{"compound": "w-aluminum nitride", "system": "Be–vacancy defect pair (Be_Al–V_Al), charge -1, spin 3/2, about Cs symmetry, nucleus: Al with 4 N at 1.87 to 1.89 Å, 5.02 Å from the atom with the most spin", "method": "DD-PBE0 on HSE06 geometries", "remark": "a state with opposed spins is lower; the ground state is unsure; the sign means little, as η is near 1", "²⁷Al CQ [MHz]": -2.91}
{"compound": "hexagonal boron nitride", "system": "B–B defect pair (B_N–B_N), at the measured lattice, charge +1, spin 1/2, about Cs symmetry, nucleus: B with 2 N at 1.41 to 1.42 Å and 1 B at 1.62 Å, 1.62 Å from the atom with the most spin, mean of 2 alike", "method": "r2SCAN on HSE06 geometries", "e²qQ/h for ¹¹B [MHz]": 4.32, "site spin magnetisation (Voronoi-cell integration) [electrons]": -0.004}
{"compound": "4H-silicon carbide", "space_group": "P6₃mc", "system": "Ir interstitial, 4H polytype, charge +3, atom: Ir with 6 C at 2.18 to 2.21 Å and 6 Si at 2.20 to 2.69 Å, part of the defect", "method": "r2SCAN", "QTAIM atomic charge of Ir in the ground state [e]": -0.12}
{"compound": "Cl* on Al/Rh-terminated RhAl(110) with 4.9 AlCl* per nm²", "system": "A = 1.01 nm²", "method": "rev-vdW-DF2", "remark": "an adsorbed state may be short-lived", "Bader charge on the adsorbate (net) [e]": -0.70, "work function change upon adsorption, ΔΦ [eV]": -0.67, "largest harmonic frequency of the adsorbed species [cm-1]": 217}
{"compound": "isolated Fe atom adsorbed at the B-type ledge of Au(111) (triangular microfacet geometry)", "method": "transition-state theory on PBEsol with r2SCAN+rVV10's prefactor", "remark": "the same calculation in r2SCAN+rVV10 missed its lab check on barriers", "rate constant k(25 °C) per path for hops along the step's lower edge [s⁻¹]": 280000, "rate constant k(100 °C) per path for hops along the step's lower edge [s⁻¹]": 7.2e+06, "rate constant k(250 °C) per path for hops along the step's lower edge [s⁻¹]": 3e+08, "rate constant k(400 °C) per path for hops along the step's lower edge [s⁻¹]": 2.4e+09}
{"compound": "tetragonal (P42/nmc) HfO2 with Y on 3.12% of the cation sites and P on 3.12% of the cation sites", "system": "stress-free, one quasi-random Hf30YPO64 cell", "method": "PBEsol", "remark": "not checked against measurements", "pseudocubic lattice parameter, shortest axis [Å]": 5.059, "intermediate pseudocubic lattice parameter [Å]": 5.063, "pseudocubic long-axis length [Å]": 5.171}
{"compound": "NH-terminated TiN(111) (1 ML of NH on the sites of the next N layer)", "system": "surface Ti atom (bonded to 3 N, and to 2 O of the adsorbate; 0.8 Å above the adsorbate-free surface's top heavy atom) beside intact adsorbed O2, 1.08 nm⁻² coverage", "method": "r2SCAN ΔSCF on r2SCAN+rVV10 geometries", "remark": "its lab check passed, but had no case like this; an idealized termination; a bond of the surface opens", "EB(Ti 2p3/2) − EB(substrate Ti 2p3/2) [eV]": 0.95, "Ti 2p3/2 initial-state shift vs. the substrate line [eV]": -0.29, "final-state term of ΔEB(Ti 2p3/2) relative to the substrate peak [eV]": 1.24}
{"compound": "the gas-phase insertion CrO2Cl2 + SiF2 → CrO2(SiClF2)Cl", "method": "transition-state theory with Eckart tunneling on PW6B95-D3(BJ)//ωB97X-D3(BJ)", "remark": "the same calculation in ωB97M-V missed its lab check on rates; may be far slower at low pressure", "log₁₀[k∞(100 °C)/(cm³ molec⁻¹ s⁻¹)]": -15.6, "log₁₀[k∞(200 °C)/(cm³ molec⁻¹ s⁻¹)]": -15.3, "log₁₀[k∞(300 °C)/(cm³ molec⁻¹ s⁻¹)]": -15.1, "log₁₀[k∞(400 °C)/(cm³ molec⁻¹ s⁻¹)]": -14.9}
{"compound": "In-Ga-Zn oxide (amorphous, 1:2:1 metal atomic ratio)", "system": "O atom (bonded to 2 Ga and 1 Zn; 3.30 Å from the defect) at an O vacancy (charge +2; the missing O was bonded to 1 In, 1 Ga and 1 Zn; nearest metals Zn at 2.4 Å, Ga at 2.8 Å, In at 2.9 Å, Ga at 3.1 Å and Ga at 3.2 Å)", "method": "r2SCAN", "remark": "not checked against measurements; a learned potential made the glass; without the cell's charged background, about 0.2 eV higher per unit of positive charge; with the core hole its sign may differ", "initial-state O 1s core-level binding energy shift relative to the O average in the defect-free film [eV]": 0.61, "defect-induced initial-state shift in the O 1s binding energy of the same atom [eV]": 0.47}
{"compound": "amorphous Ga-Zn oxide (Ga:Zn = 5:1)", "system": "Ga atom (bonded to 4 O; 3.59 Å from the defect) at an O vacancy holding two H (charge 0; as two H on metals; the missing O was bonded to 3 Ga; nearest metals Ga at 1.7 Å, Ga at 1.9 Å, Ga at 2.1 Å, Zn at 2.9 Å and Ga at 3.0 Å)", "method": "r2SCAN", "remark": "such values missed their lab check; a learned potential made the glass", "quadrupole interaction constant C_Q of the ⁷¹Ga nucleus [MHz]": 23.3, "EFG asymmetry parameter η": 0.40}
{"compound": "substitutional Cu on the Sc site at the Al₃Sc(111)/Ru(0001) coincidence interface", "system": "one solute per 0.87 nm² of interface, lattice-matched at 3:13 surface cells with a 16.1° twist, mismatch strain of 2.7% and 2.7% taken up by Ru", "method": "r2SCAN", "remark": "this method missed its lab check; an idealized interface, with no sites tried inside the Ru; the conductor would break within itself first", "change in Griffith work of interfacial separation per solute atom (Rice-Wang, negative if embrittling), solute on the Al₃Sc fracture surface [eV]": 0.93, "areal change in work of separation caused by the solute (negative if embrittling), solute on the Al₃Sc fracture surface [J m-2]": 0.17}
{"compound": "tantalum", "space_group": "P4₂/mnm", "system": "He hopping between interstitial positions", "method": "r2SCAN+rVV10 on rescaled r2SCAN geometries", "remark": "not checked against measurements", "diffusion barrier along [001] without ZPE correction [eV]": 0.50, "Em along [001] (incl. r2SCAN ZPE) [eV]": 0.47}
{"compound": "non-polar orthorhombic (Pbcn) HfO2 with C on 3.12% of the anion sites and compensating vacancies on 3.12% of the O sites", "system": "stress-free, Hf32C2O60 cell", "method": "r2SCAN+rVV10", "remark": "not checked against measurements", "calculated band-gap energy (counting any defect levels) [eV]": 2.75}
{"compound": "amorphous InGaZnO₄ quenched at 270 K/ps", "system": "Ga atom (bonded to 4 O; 2.69 Å from the defect) at an O vacancy with one H 3.0 Å away (charge -1; as H on metal; the missing O was bonded to 1 In, 1 Ga and 1 Zn; the metals nearest to the vacant site are Zn at 1.6 Å, In at 2.0 Å, Ga at 2.5 Å, Zn at 3.1 Å and Zn at 3.5 Å)", "method": "r2SCAN", "remark": "not checked against measurements; a learned potential made the glass; it may ionize in a larger cell; metals trap two of the electrons, and in HSE06 such forms are almost never as stable as charge +1; includes a lasting rearrangement of the glass; without the cell's charged background, about 0.2 eV higher per unit of positive charge; with the core hole its sign may differ", "initial-state Ga 1s core-level binding energy shift relative to the Ga average in the defect-free film [eV]": -0.13, "defect-induced initial-state shift in the Ga 1s binding energy of the same atom [eV]": 0.12}
{"compound": "a-InZnO (In:Zn = 1:3)", "system": "H atom (neighbours Zn at 1.63 Å (which has 3 O), Zn at 1.73 Å (4 O); nearest O at 2.56 and 2.58 Å) at two interstitial H from a split H2 (charge 0; as one H on metal and a hydroxyl; the metals nearest to either H are Zn at 1.6 Å, Zn at 1.7 Å, Zn at 2.5 Å, Zn at 2.5 Å and In at 2.7 Å)", "method": "r2SCAN", "remark": "such values missed their lab check, which had only other elements; a learned potential made the glass; includes a lasting rearrangement of the glass", "nuclear quadrupole coupling constant C_Q of ²H [MHz]": 0.085, "EFG asymmetry parameter η": 0.03}
{"compound": "W diffusion along the coincidence interface of Ru(0001) with Si-terminated 3C-SiC(111)", "system": "4:3 heterointerface supercell, azimuthal angle 30°, misfit strain of 1.4% and 1.4% accommodated in SiC", "method": "RPBE", "remark": "the same calculation in r2SCAN missed its lab check; an idealized interface", "activation energy for diffusion along [21̄1̄0] (including any defect formation energy) [eV]": 4.15, "activation energy for diffusion along [011̄0] (including any defect formation energy) [eV]": 4.15, "change in diffusion activation energy from bulk to boundary (direction of lowest activation energy) [eV]": -0.75, "lowest grain-boundary diffusion activation energy relative to bulk, including the segregation energy [eV]": -1.03}
{"compound": "a 6-atom Re cluster on a free monolayer of MoS2, with one top S in 16 missing", "system": "lowest form found, unreacted with the surface", "method": "r2SCAN+rVV10", "remark": "this method missed its lab check; each separated part has a vacancy of its own", "−E_form per atom of the adsorbed cluster, relative to isolated adatoms (positive = stable) [eV]": 0.62}
{"compound": "dangling bond of As3≡Ga• type near the In₀.₅Ga₀.₅As(110)/Al₂O₃ interface", "system": "0.8 Å into the In0.5Ga0.5As from interface 2, the lower (110) face of In0.5Ga0.5As against Al2O3, total charge 0, reaction: Ga-H → H in one of that atom's back bonds", "method": "HSE06 + transition-state theory with a kT/h prefactor", "remark": "one path at one site in one model; the bonds that change differ from those named; not checked against measurements", "decadic logarithm of the forward rate constant in 1/s, corrected for zero-point energy, at 125 °C": -5.9, "decadic logarithm of the forward rate constant in 1/s, corrected for zero-point energy, at 400 °C": 2.0, "common logarithm of the zero-point-corrected back-reaction rate in s⁻¹ at 125 °C": 7.5, "common logarithm of the zero-point-corrected back-reaction rate in s⁻¹ at 400 °C": 9.9}
{"compound": "amorphous Ga2O3", "system": "Ga atom (bonded to 4 O; to 5 O without the defect; 3.44 Å from the defect) at an O vacancy holding two H (charge 0; as two H on metals; the missing O was bonded to 3 Ga; nearest metals Ga at 1.9 Å, Ga at 2.2 Å, Ga at 2.6 Å, Ga at 2.7 Å and Ga at 2.9 Å)", "method": "r2SCAN", "remark": "such values missed their lab check; a learned potential made the glass", "quadrupole interaction constant C_Q of the ⁷¹Ga nucleus [MHz]": -8.9, "EFG asymmetry parameter η": 0.84}
{"compound": "a-InGaO (In:Ga = 1:5)", "system": "Ga atom (bonded to 4 O at 1.81 to 1.86 Å), quenched structure 5, no defects", "method": "r2SCAN with semicore states", "remark": "such values missed their lab check; a learned potential made the glass; the sign means little, as η is near 1", "quadrupole interaction constant C_Q of the ⁷¹Ga nucleus [MHz]": -22.4}
{"compound": "monoclinic ZrO2", "space_group": "P21/c", "system": "Nb on Zr's site next to Sc on Zr's site, charge -1, spin 1/2, about C1 symmetry, nucleus: O with 1 Nb at 2.13 Å and 3 Zr at 2.16 to 2.28 Å, 2.13 Å from the atom with the most spin", "method": "r2SCAN on HSE06 geometries", "remark": "the sign means little, as η is near 1", "eQV_zz/h at the ¹⁷O nucleus [MHz]": 1.14}
{"compound": "reaction Al(CH3)3* → Al(CH3)2* + CH3* on Al-terminated γ-TiAl(110) precovered with 4.4 N(CH3)2 per nm²", "system": "A = 1.37 nm²", "method": "harmonic transition-state theory on RPBE//rev-vdW-DF2", "remark": "the saddle has no imaginary mode on a rigid slab; the layer rearranges into a higher form than its reference, and a lower one may exist", "log10 of the reactive uptake coefficient at 300 °C, excluding site blocking by the layer": -31.9}
{"compound": "the aqueous equilibrium [Pd(C2H3O2)(H2O)3]⁺ + C2H3O2⁻ ⇌ [Pd(C2H3O2)2(H2O)2] + H2O", "system": "ligand, in any protonation state: acetate", "method": "PBE0-D3(BJ)/SMD//B3LYP-D4 with 12 explicit outer waters", "remark": "the same calculation in ωB97M-V/SMD missed its lab check; the method's mean absolute error on like measurements is 3.3 log units", "binding constant expressed as log10 K at 25 °C": 1.0}
{"compound": "pristine Ru(0001) slab", "system": "band of the symmetric C-H stretch of CH3 bonded to three Ru (one mode per cell) at the reacting site after the step SiMe3* → SiMe2* + Me* (earlier: SiMe3(NMe2) dissociates at its bond to NMe2), simulation cell of 1.0 nm²", "method": "rev-vdW-DF2", "remark": "the product may have lower forms", "mean length of the bonds involved in the stretch [Å]": 1.125}
{"compound": "Be-alloyed rock-salt ZnO containing 1 Be in place of Zn per 16 formula units", "system": "fully relaxed, R3m, pseudocubic setting, a ≤ b ≤ c", "method": "LDA", "remark": "not checked against measurements; includes local shifts around the defects", "mean Zn polar displacement ⟨ua⟩ [Å]": 0.036, "mean polar off-centring of zinc along the b axis [Å]": 0.036, "polar displacement parallel to c averaged over zinc sites [Å]": 0.036, "polarization P from ionic displacements and formal charges [μC cm⁻²]": 17.4}
{"compound": "the gas-phase silylation MoO2I2 + SiH2Cl2 → MoO2(SiHCl2)I + HI", "method": "PBE0-D3(BJ)//ωB97X-D3(BJ)", "remark": "not checked against measurements", "enthalpy of activation at 298 K (singlet pathway, from separated reactants) [kJ/mol]": 141.9}
{"compound": "SrTiO₃ in the amorphous state", "system": "reaction Sr-O + H2 → Sr-H + H-O of one molecule with one Sr-O bond, one scissile bond of 2.55 Å picked for a low-energy TS, attacked Sr centre bearing 8 O, departing O bearing 2 Ti and 2 Sr at 99°, 118° and 155° to the scissile bond", "method": "r2SCAN on r2SCAN+rVV10 geometries", "remark": "barely checked against measurements; a learned potential made the glass; other bonds change too; probably about 0.2 eV too low, to judge by coupled cluster on molecules; the search is unsure in glasses with a metal; reducing the cations instead may be far more favourable; the attacked bond doesn't fully break", "saddle-point energy (isolated molecule + pristine glass taken as zero) [eV]": 0.56, "energy barrier relative to the most stable pre-reaction complex at the bond [eV]": 0.14}
{"compound": "In-Ga-Zn oxide (amorphous, 3:2:1 metal atomic ratio)", "system": "Zn atom (bonded to 5 O; 3.75 Å from the defect) at an O vacancy (charge 0; the missing O was bonded to 1 In, 1 Ga and 2 Zn; nearest metals Ga at 1.7 Å, Zn at 2.0 Å, In at 2.4 Å, Zn at 2.5 Å and Ga at 3.2 Å)", "method": "HSE06 on r2SCAN geometries", "remark": "such values missed their lab check; a learned potential made the glass", "⁶⁷Zn NMR quadrupolar coupling parameter C_Q [MHz]": -8.0}
{"compound": "HZO", "space_group": "Pc", "system": "Al–W defect pair (Al_Zr–W_Hf), polar orthorhombic phase, Hf and Zr in alternate (001) planes, charge 0, spin 1/2, about C1 symmetry, nucleus: Zr with 7 O at 2.03 to 2.31 Å, 3.45 Å from the atom with the most spin", "method": "HSE06", "remark": "hardly checked against measurements for such a metal; the isotropic part is numerically unsure by about 3 MHz; the isotropic part lacks core polarization", "zirconium-91 principal hyperfine coupling (smallest in magnitude) [MHz]": -7.91, "⁹¹Zr hyperfine interaction tensor eigenvalue of second-largest magnitude [MHz]": -8.65, "A(⁹¹Zr) principal value (largest in magnitude) [MHz]": -9.93}
{"compound": "amorphous-phase Ru₃₀W₄₅N₂₅", "system": "quenched from the liquid, stationary atoms", "method": "r2SCAN + Kubo-Greenwood on PBEsol geometries", "remark": "this method missed its lab check on glasses; a learned potential made the glass", "residual resistivity [μΩ·cm]": 177}
{"compound": "reaction Ni(tmeda)Cl2* → Ni(CH3N(CH3)CH2CHN(CH3)CH3)Cl2* + H* on Al/Ni-terminated NiAl(110) precovered with 7.3 CH3 per nm²", "system": "1.64 nm² cell, tmeda: tetramethylethylenediamine", "method": "harmonic transition-state theory on rev-vdW-DF2", "remark": "this method missed its lab check on clean surfaces' barriers; may be too fast, as any rise to the separated fragments isn't counted", "log10 of the forward rate coefficient in s⁻¹ at 200 °C": -15.2, "log10 of the forward rate coefficient in s⁻¹ at 300 °C": -10.2, "log10 of the forward rate coefficient in s⁻¹ at 400 °C": -6.7, "log10 of the reactive uptake coefficient at 300 °C, excluding site blocking by the layer": -17.8}
{"compound": "monoclinic hafnia", "space_group": "P2₁/c", "system": "Ti–Li defect pair (Ti_Hf–Liᵢ), charge -1, spin 1, about C1 symmetry, nucleus: O with 3 Hf at 2.09 to 2.21 Å and 1 Ti at 2.16 Å, 2.16 Å from the atom with the most spin", "method": "r2SCAN on HSE06 geometries", "eQV_zz/h at the ¹⁷O nucleus [MHz]": 0.40, "site spin magnetisation (Voronoi-cell integration) [electrons]": 0.054}